{"formula": "Zn2Si2PAs3", "sg": "C2", "xc": "DD-RSH-CAM", "calculated band gap [eV]": 1.8}
{"formula": "tetragonal AuCu₂Zn", "sg": "I4/mmm", "xc": "HSE06", "calculated band gap [eV]": 0.0}
{"formula": "VAu", "sg": "P4/mmm", "case": "on the lattice of VPt", "xc": "r²SCAN+SOC", "calculated band gap [eV]": 0.0}
{"formula": "SrGeP2", "sg": "I-42d", "xc": "SCAN0", "calculated band gap [eV]": 2.1}
{"formula": "monoclinic ordered CdSe₀.₇₅Te₀.₂₅", "sg": "Cm", "xc": "HSE06", "calculated band gap [eV]": 1.4}
{"formula": "tetragonal ordered BaS₀.₂₅Se₀.₇₅", "sg": "P4/mmm", "xc": "SCAN", "calculated band gap [eV]": 2.4}
{"formula": "Cu2ZnSnS4", "sg": "I-4", "case": "-4.5% uniaxial strain along [001]", "xc": "B1WC", "calculated band gap [eV]": 1.2}
{"formula": "rhombohedral Ti₂CS", "sg": "R3m", "experimental value": "Ti2CS (MAX phase, P63/mmc): band gap = 0 eV (a metal, no gap)", "xc": "PBEsol", "calculated band gap [eV]": 0.0}